DFT-r2SCAN gives the Ga-Al compound GaAl3 (Pmmm) (remark: metallic, and in good metals electrons carry most of the heat) a K/G of 3.34, a longitudinal elastic wave velocity (vl) of 5.49 km s⁻¹, a shear sound velocity of 2.54 km s⁻¹, an average sound speed v_avg of 2.86 km s⁻¹, a Debye temp. of 336 K and a minimum lattice contribution to the thermal conductivity of 0.92 W/m-K.
DFT-r2SCAN gives the titanium gallium nitride Ti6Ga2N (P4/mmm) (remark: metallic, and in good metals electrons carry most of the heat) a K/G of 2.29, a longitudinal elastic wave velocity (vl) of 6.41 km s⁻¹, a shear sound velocity of 3.37 km s⁻¹, an average sound speed v_avg of 3.77 km s⁻¹, a Debye temp. of 456 K and a minimum lattice contribution to the thermal conductivity of 1.2 W/m-K.
DFT-r2SCAN predicts that the scandium nickel bismuth antimonide Sc2Ni2BiSb (Pm) has a K/G of 1.57, a longitudinal elastic wave velocity (vl) of 5.04 km s⁻¹, a shear sound velocity of 2.96 km s⁻¹, an average sound speed v_avg of 3.28 km s⁻¹, a Debye temp. of 364 K and a minimum lattice contribution to the thermal conductivity of 0.85 W/m-K.
DFT-r2SCAN gives the calcium vanadium antimonide CaV3Sb4 (Fmmm) (remark: metallic, and in good metals electrons carry most of the heat) a K/G of 1.21, a longitudinal elastic wave velocity (vl) of 4.23 km s⁻¹, a shear sound velocity of 2.65 km s⁻¹, an average sound speed v_avg of 2.92 km s⁻¹, a Debye temp. of 312 K and a minimum lattice contribution to the thermal conductivity of 0.68 W/m-K.
r2SCAN+rVV10 predicts that AgSb2Te3 (Immm) (remark: metallic, and in good metals electrons carry most of the heat) has a K/G of 2.88, a longitudinal elastic wave velocity (vl) of 3.38 km s⁻¹, a shear sound velocity of 1.65 km s⁻¹, an average sound speed v_avg of 1.85 km s⁻¹, a Debye temp. of 180 K and a minimum lattice contribution to the thermal conductivity of 0.40 W/m-K.
DFT-r2SCAN gives the lanthanum platinum silicide La3Pt4Si2 (C2/m) (remark: metallic, and in good metals electrons carry most of the heat) a K/G of 3.70, a longitudinal elastic wave velocity (vl) of 3.85 km s⁻¹, a shear sound velocity of 1.71 km s⁻¹, an average sound speed v_avg of 1.93 km s⁻¹, a Debye temp. of 204 K and a minimum lattice contribution to the thermal conductivity of 0.51 W/m-K.
DFT-r2SCAN predicts that the chromium palladium telluride CrPd5Te (P4/mmm) (remark: metallic, and in good metals electrons carry most of the heat) has a K/G of 3.05, a longitudinal elastic wave velocity (vl) of 4.52 km s⁻¹, a shear sound velocity of 2.16 km s⁻¹, an average sound speed v_avg of 2.43 km s⁻¹, a Debye temp. of 282 K and a minimum lattice contribution to the thermal conductivity of 0.75 W/m-K.
DFT-r2SCAN gives YRuRhSi2 (I-4m2) (remark: metallic, and in good metals electrons carry most of the heat) a K/G of 1.64, a longitudinal elastic wave velocity (vl) of 6.49 km s⁻¹, a shear sound velocity of 3.76 km s⁻¹, an average sound speed v_avg of 4.18 km s⁻¹, a Debye temp. of 489 K and a minimum lattice contribution to the thermal conductivity of 1.2 W/m-K.